DFT results

- Si-I, substitutional In dopant adjacent to a single vacancy, charge -2, spin 1/2, about C2h symmetry, nucleus: In with 6 Si at 2.81 to 2.83 Å, part of the defect, 2.83 Å from the atom with the most spin: r2SCAN on HSE06 geometries (remark: the isotropic part lacks core polarization; in a test radical the isotropic part was over 25% off the all-electron value) isotropic ¹¹⁵In hyperfine coupling a -269 MHz, axial ¹¹⁵In hyperfine coupling b (A∥ = a + 2b) 5.93 MHz
- elementary step Si(CH₃)₂* + * → SiCH₃* + CH₃* on Cu(111): RPBE//rev-vdW-DF2 (remark: not checked against measurements) reaction energy (each species adsorbed separately) 0.85 eV
- rupture of the Ga–N bond of Ga(OH)₂(H₂O)-NHGa(OH)₂(H₂O) (a molecular model of GaN) on attack by acetic acid in water, pathway with the entering group first bound to the metal, at 1 M etchant with 3 more explicit waters: ωB97M-V/SMD//B3LYP-D4 (remark: this method missed its lab check; includes the metal's uptake of water; the metal may hold too few waters; forms with a further bridge, which can be much lower, were left out) electronic energy of the reactant complex relative to the separated reactants -77.5 kJ/mol, electronic energy of the first transition state relative to the separated reactants (Ga-O forms and H transfer) -49.8 kJ/mol, electronic energy of the intermediate relative to the separated reactants (with the bond whole and a new group other than water on the metal) -96.1 kJ/mol, electronic energy of the second transition state relative to the separated reactants (Ga-N breaks) -40.1 kJ/mol, electronic energy of the product complex relative to the separated reactants -96.1 kJ/mol
- the reaction SiI3N(C(CH3)(NCH(CH3)2))(CH(CH3)2)* → iPr-amd* + SiI3* on Co/Si-terminated CoSi(100), iPr-amd: N,N'-diisopropylacetamidinate: harmonic transition-state theory on RPBE//rev-vdW-DF2 (remark: an adsorbate has partly split; a lower, chelated state may have been missed; only an estimate, as no saddle converged) log10 of the forward rate constant in s⁻¹ (200 °C) -3.3, log10 of the forward rate constant in s⁻¹ (300 °C) -0.4, log10 of the forward rate constant in s⁻¹ (400 °C) 1.7
- Ge-Si bond oxidation in an aqueous medium with H₂O₂ as the oxidizing agent (SiGe represented by a Ge(SiH₃)₂(OH)-SiH₃ cluster), reactants plus 3 explicit H2O, etchant conc. 1 M, multistep oxidative route: ωB97M-V/SMD//B3LYP-D4 (remark: this method missed its lab check) electronic energy of the reactant complex relative to the separated reactants -36.0 kJ/mol, electronic energy of the first transition state relative to the separated reactants (Si-O forms and 2 H transfers) 25.1 kJ/mol, electronic energy of the first intermediate relative to the separated reactants (with the bond whole) -11.0 kJ/mol, electronic energy of the second transition state relative to the separated reactants (Ge-Si breaks) 21.4 kJ/mol, electronic energy of the second intermediate relative to the separated reactants (with the bond broken and nothing in its place) -14.5 kJ/mol, electronic energy of the third transition state relative to the separated reactants (Ge-O forms, O-O breaks and 2 H transfers) 49.5 kJ/mol
- non-crystalline HfO₂ with 6.7 surface OH groups per square nanometer, tetrakis(dimethylamido)hafnium adsorbed on a full inhibitor layer of ethanol (bound by EtOH + OH* → C2H5O* + H2O; 5.9 per nm²), A = 1.19 nm² per cell: transition-state theory on r2SCAN+rVV10 (remark: not checked against measurements; one patch of a glass that a learned potential made; with estimated vibrations) Arrhenius activation energy of molecular desorption (250 °C) 0.73 eV, log10 of the prefactor of molecular desorption in s⁻¹ (250 °C) 19.1, log10 of the rate constant of molecular desorption in s⁻¹ (150 °C) 10.4, log10 of the rate constant of molecular desorption in s⁻¹ (250 °C) 12.1
- gas-phase reaction Sb(SiMe3)3 + NH3 → Sb(SiMe3)2(NH2) + SiHMe3: PBE0-D3(BJ) magnitude of the transition state's imaginary frequency 790 cm-1, N-H distance in the transition state (breaking bond) 1.184 Å, Sb-Si distance in the transition state (breaking bond) 3.603 Å, Si-H distance in the transition state (forming bond) 2.019 Å, Sb-N distance in the transition state (forming bond) 2.182 Å
- a 5-layer stack of GaS in AbbA BccB AbbA BccB AbbA stacking, sites lettered from the bottom, anions in capitals: r2SCAN+rVV10 (remark: not checked against measurements) mean electrostatic potential at layer 5's atoms minus layer 4's (from the bottom) 4.3 mV, electron transfer upward from layer 4 to layer 5 -0.49 ×10¹² cm⁻²